Compound; Symmetry; Case; Functional; Remark; Result
Ti3Co3GeSi2; P-62m; +0.8% biaxial strain in the (0001) plane; DFT-PBE; -; "DOS near E_F (about ±0.2 eV) 0.812 states/eV per atom; strain energy 1.183 meV/atom; mean in-plane normal stress in the tension-positive convention 2.102 GPa"
AlCuAsCl; R3m; (0001)-plane biaxial strain: -1.2%; vdW-DF-cx; -; calculated direct gap E_g,dir 1.315 eV
Mo₂HfSrP₆; Pma2; (001)-plane biaxial strain: +0.5%; DFT-PBEsol; -; cell volume per atom 17.4 Å3/atom
ScAgBr4; P2/m; -2.4% uniaxial strain along [001], other dimensions held; vdW-DF-C09; doubtful; effective mass of electrons 1.39 mₑ
Al₂Ga₆TeSe₇; P3m1; (10-10)-plane biaxial strain: +1%; DFT-r2SCAN; -; effective mass of electrons 0.49 mₑ
B₂Al₄PAs₅; Cm; -; DFT-PBEsol; doubtful: the gap is so narrow that the bands may be inverted; directionally averaged hole effective mass (harmonic mean) 0.299 mₑ
Bi2AlFeO6; Amm2; -; revTPSS; -; magnetic moment per atom 0.50 μB/atom
InScSiGeO₇; C2; C2 ordering, 100% unlike pairs; LAK; doubtful: it includes the strain energy of another functional's geometry; energy relative to the ordered P1 structure 0.746 meV/atom
ordered Ge₀.₅Si₀.₅O₂; Cmmm; (001)-plane biaxial strain: +2%; DFT-PBEsol; -; softest optical mode frequency at q = 0 (negative if unstable) 182.0 cm⁻¹
SnHf6Ge7; C2/m; -; DFT-PBEsol; -; cell volume per atom 18.6 Å3/atom
TiMoN2; P-3m1; -; MACE-MPA-0 (machine-learned potential); -; cell volume per atom 9.9 Å3/atom
Sn₂GeC; P-4m2; (001)-plane biaxial strain: +2%; rSCAN; doubtful; DOS near E_F (about ±0.2 eV) 0.083 states/eV per atom